crystal  case  theory  remark  free-surface segregation energy (substitutional, bulk CoSi2 reference, solute on the CoSi2 fracture face, negative = binding) [eV]
Mg on the Si sublattice at the coincidence interface of Si-terminated CoSi2(111) against a graphene bilayer  one solute in every 1.10 nm², 3:7 surface cells coincident, 10.9° twist, graphene lattice strained by 0.1% and 0.1%  r²SCAN+rVV10  not checked against measurements; an idealized interface, with no sites tried inside the graphene  -1.11